DFT results

Pt3Au2 (space group P-3m1), +1% biaxial strain in the (11-20) plane
functional: HSE06
volume per atom: 16 Å3/atom